Calculated properties

We ran r2SCAN+rVV10 on a shorted capacitor of polar (Pca21) Hf0.5Zr0.5O2 (001) between RuAl(110) electrodes (8 cation planes thick, ordered alloy, CsCl-type RuAl strained to fit the film, abrupt single-domain model, polarization counted from cubic fluorite, with 1/2 O added and 1/2 H added for each outermost cation at its top interface, polarized away from the top interface, planes counted from the interface that the polarization points away from) (remark: not checked against measurements) and found that its out-of-plane polar cation-anion offset in cation plane 1 is 0.31 Å, its out-of-plane polar cation-anion offset in cation plane 2 is 0.28 Å, its out-of-plane polar cation-anion offset in cation plane 3 is 0.29 Å, its out-of-plane polar cation-anion offset in cation plane 4 is 0.29 Å, its out-of-plane polar cation-anion offset in cation plane 5 is 0.30 Å and its out-of-plane polar cation-anion offset in cation plane 6 is 0.30 Å.
We ran r2SCAN+rVV10 on a wurtzite Al0.67Sc0.33N(0001) film sandwiched between Ti-terminated TiN(111) electrodes under short-circuit conditions (8 cation planes thick, ordered alloy with zigzag chains of the rarer cation, rock-salt TiN strained to fit the film, abrupt single-domain model, polarized from bottom to top, with one added N atom in the layer of cation plane 7 from the bottom, one per 55 Å², neutral cell, planes counted from the interface that the polarization points away from) (remark: not checked against measurements; the electrode is strained by up to 5.6%; the defect may be spread over several sites) and found that its out-of-plane polar cation-anion offset in cation plane 1 is 0.60 Å, its out-of-plane polar cation-anion offset in cation plane 2 is 0.50 Å, its out-of-plane polar cation-anion offset in cation plane 3 is 0.50 Å, its out-of-plane polar cation-anion offset in cation plane 4 is 0.51 Å, its out-of-plane polar cation-anion offset in cation plane 5 is 0.51 Å and its out-of-plane polar cation-anion offset in cation plane 6 is 0.50 Å.
When a short-circuited Cu(111)/wurtzite Ga0.67Sc0.33N(0001)/Cu(111) capacitor (8-cation-layer monodomain film, minority cations ordered in zigzag chains, sharp interfaces, fcc Cu electrodes strained to the film lattice, layer index increasing in the direction of the polarization) is calculated with r2SCAN+rVV10 (remark: not checked against measurements), the out-of-plane polar cation-anion offset in cation plane 1 is 0.60 Å, the out-of-plane polar cation-anion offset in cation plane 2 is 0.58 Å, the out-of-plane polar cation-anion offset in cation plane 3 is 0.58 Å, the out-of-plane polar cation-anion offset in cation plane 4 is 0.58 Å, the out-of-plane polar cation-anion offset in cation plane 5 is 0.58 Å and the out-of-plane polar cation-anion offset in cation plane 6 is 0.58 Å.
We ran r2SCAN+rVV10 on a ferroelectric Pca2_1 HfO2(111) film sandwiched between Ru(0001) electrodes under short-circuit conditions (6 cation planes thick, hcp Ru strained to fit the film, abrupt single-domain model, polarization counted from cubic fluorite, polarized from bottom to top, with one O vacancy just under cation plane 3 from the bottom (by its place in the cubic fluorite), on a site that is threefold in the bulk, one per 45 Å², neutral cell, planes counted from the interface that the polarization points away from) (remark: not checked against measurements) and found that its out-of-plane polar cation-anion offset in cation plane 1 is 0.11 Å, its out-of-plane polar cation-anion offset in cation plane 2 is 0.14 Å, its out-of-plane polar cation-anion offset in cation plane 3 is 0.20 Å, its out-of-plane polar cation-anion offset in cation plane 4 is 0.20 Å, its out-of-plane polar cation-anion offset in cation plane 5 is 0.20 Å and its out-of-plane polar cation-anion offset in cation plane 6 is 0.26 Å.
When a short-circuited Pt(111)/Hf0.5Zr0.5O2(111)/Pt(111) capacitor with the film in the ferroelectric Pca2_1 phase (6 cation planes thick, ordered alloy, fcc Pt strained to fit the film, abrupt single-domain model, polarization counted from cubic fluorite, with 1/2 O added for each outermost cation at its top interface, polarized away from the top interface, planes counted from the interface that the polarization points away from) is calculated with r2SCAN+rVV10 (remark: not checked against measurements; an electrode reconstructed), the out-of-plane polar cation-anion offset in cation plane 1 is 0.11 Å, the out-of-plane polar cation-anion offset in cation plane 2 is 0.13 Å, the out-of-plane polar cation-anion offset in cation plane 3 is 0.13 Å, the out-of-plane polar cation-anion offset in cation plane 4 is 0.14 Å, the out-of-plane polar cation-anion offset in cation plane 5 is 0.13 Å and the out-of-plane polar cation-anion offset in cation plane 6 is 0.19 Å.